- cesium sodium bismuth selenide (CsNa2BiSe4) (I-42m, #121): WC calculated band-gap energy 0.67 eV
- S4Se2Sn2Zr (Cm, #8): rev-vdW-DF2 calculated band-gap energy 0.30 eV
- niobium sulfide (NbS) (P-6m2, #187), +2.25% biaxial (0001) strain at constant perpendicular cell length: LDA calculated band-gap energy 0.00 eV
- Au3PSe4 (Pmn2_1, #31): HSE06 calculated band-gap energy 0.56 eV
- ramsdellite O2Ti: r2SCAN+D3(BJ) calculated band-gap energy 2.99 eV; vs experiment: O2Ti (phase not stated): band gap = 3.03 eV (0 K)
- Fr2ZnCdAs2 (P-6m2): r2SCAN calculated band-gap energy 0.00 eV
- cesium rubidium iron fluoride (Cs2RbFeF6) (I4/m, #87): HSE06 calculated band-gap energy 5.13 eV
- nickel gallium oxide (NiGaO3) (P6_3/mmc, #194), same cell size and shape as MnGaO3: HSE06 calculated band-gap energy 0.00 eV
- Sb3Se4 (R-3m, #166): HSE12 calculated band-gap energy 0.00 eV
- BaCoO8SSe (Cm, #8), parallel (FM) spin order: PBEsol calculated band-gap energy 0.00 eV
- BGa3N2P2 (Pm, #6), same cell size and shape as Ga3BN2As2: HISS calculated band-gap energy 0.00 eV
- TlSe-type In0.5Ga0.5Te: MS-PBEl calculated band-gap energy 0.00 eV